SiO$_2$(101) (α-cristobalite, single SiOH: 4.9 nm⁻²), C atom (in a molecule with no bond to the surface; bonded to 3 H and Si; one of 3 alike) of intact adsorbed trimethyl(pyrrolidino)silane, coverage 0.61 × 10¹⁴ cm⁻² by HSE06 ΔSCF on r2SCAN+rVV10 geometries (remark: not checked against measurements) => core-level C 1s binding-energy shift (relative to C bonded to 3 H and Si in gaseous SiMe3(NC4H8)) 0.00 eV